Calculated properties

| formula | symmetry | functional | formation energy [eV atom⁻¹] | measured |
|---|---|---|---|---|
| zinc indium selenide Zn3In2Se6 | R3 | r²SCAN+rVV10 | -0.8 | - |
| intermetallic LuYRh2 | Fm-3m | GGA-PBEsol | -0.9 | - |
| K2LiBAs2 | Pmmn | r²SCAN+rVV10 | -0.4 | - |
| BeHCl | I212121 | r²SCAN | -0.8 | - |
| Ca(SCN)2 | C2/m | r²SCAN+rVV10 | -0.5 | - |
| nickel tantalum sulfide NiTa2S5 | Cmcm | GGA-PBE | -0.9 | - |
| rubidium niobium oxide RbNb4O6 | P4/mmm | r²SCAN | -2.5 | - |
| LiCuIn2O4 | P-3m1 | r²SCAN | -1.6 | - |
| LiGe2As3 | Cc | HSE | -0.2 | - |
| cubic CaSiO3 perovskite | Pm-3m | r²SCAN | -3.1 | CaSiO3 (wollastonite, P-1): formation enthalpy = -1631.5 kJ/mol (298 K, assessed for consistency with phase equilibria) |
| lithium hafnium nitride LiHf2N3 | Cmcm | GGA-PBE | -1.5 | - |
| Si2PS3 | P2/m | HSE06+D3 | -0.5 | - |